First-principles data

clean MgO(100), surface Mg atom (bonded to 4 O, and to F and C of the adsorbate; 0.1 Å above the adsorbate-free surface's top heavy atom) beside reacted CF2 (split into CO (with O from the slab, on Mg) and 2 × F (on Mg)), 0.71 nm⁻² coverage by PBEsol ΔSCF on r2SCAN+rVV10 geometries (remark: its lab check passed, but had no case like this; other products may be lower) → Mg 2p3/2 core-level shift with respect to the substrate line 0.95 eV
α-cristobalite SiO2(101) surface with 4.9 single silanol groups per nm², Mg atom (in H2MgN; bonded to N, and to 2 O of the surface) of the adsorbed product of the step O-Mg(C5H5)* + NH3 → O-Mg(NH2)* + CpH (earlier: MgCp2 binds at O-H and loses Cp as CpH), 0.61 nm⁻² coverage by r2SCAN ΔSCF on r2SCAN+rVV10 geometries (remark: not checked against measurements; the product may have lower forms) → core-level Mg 2p3/2 binding-energy shift (relative to Mg bonded to 10 C in gaseous MgCp2) -0.31 eV, initial-state part of the Mg 2p3/2 shift (relative to Mg bonded to 10 C in gaseous MgCp2) -0.43 eV, final-state (screening) part of the Mg 2p3/2 shift (relative to Mg bonded to 10 C in gaseous MgCp2) 0.12 eV
clean RuAl(110), Mg atom (in C5H5Mg; bonded to 5 C, and to 2 Ru and Al of the surface) of reacted MgCp2 (split into C5H5Mg (on Al and Ru) and C5H5 (on Ru)), 1.00 nm⁻² coverage by PBEsol ΔSCF on r2SCAN+rVV10 geometries (remark: not checked against measurements; other products may be lower) → core-level Mg 2p3/2 binding-energy shift (relative to Mg bonded to 10 C in gaseous MgCp2, after adding the adsorbate-free surface's work function) -2.22 eV